Compound & Space group & Functional & Remark & Energy of formation [eV/atom] \\
\hline
orthorhombic GaNbO$_{4}$ & Pnc2 & DFT-LDA & doubtful: it includes the strain energy of another functional's geometry & -2.72 \\
Ag2Ga2SeSTe2 & C2 & HSE & - & -0.48 \\
orthorhombic Nb$_{2}$Ir$_{3}$ & Immm & DFT-LDA & - & -0.49 \\
trigonal NaKTa$_{2}$S$_{4}$ & P$\bar{3}$m1 & r²SCAN & - & -1.35 \\
MgHfCu2 & P4/mmm & PET-OMat-S (machine-learned potential) & - & -0.11 \\
rhombohedral Sc$_{2}$RuCo$_{3}$ & R$\bar{3}$m & HSE & - & -0.43 \\
tetragonal V$_{4}$NiZn & P4/mmm & HSE & doubtful: the reference from which the result counts may be unsound & -0.08 \\
trigonal Cs$_{2}$LiIrCl$_{6}$ & P$\bar{3}$m1 & r²SCAN & - & -1.69 \\
monoclinic MgCdZn$_{2}$Se$_{3}$S & Cm & HSE & - & -0.99 \\
hexagonal ordered Mg$_{0.25}$Cd$_{0.75}$B$_{2}$ & P6/mmm & HSE & - & 0.36 \\
tetragonal GaAl$_{4}$N$_{2}$Sb$_{3}$ & I$\bar{4}$m2 & GGA-PBEsol & - & -0.18 \\
rhombohedral Bi$_{3}$ScSe$_{3}$Te$_{3}$ & R3m & optB86b-vdW & doubtful: it includes the strain energy of another functional's geometry & -0.55 \\
monoclinic PdAg$_{4}$Sn & C2/m & DFT-LDA & doubtful: it includes the strain energy of another functional's geometry & -0.08 \\
orthorhombic Ti$_{4}$N$_{3}$ & Cmmm & PET-OMAD-S (machine-learned potential) & - & -1.82 \\
monoclinic SnMoTe$_{4}$ & Cm & r²SCAN & doubtful: it includes the strain energy of another functional's geometry & -0.04 \\
monoclinic TiMoGeSi$_{3}$ & C2 & MS0 & - & -0.29 \\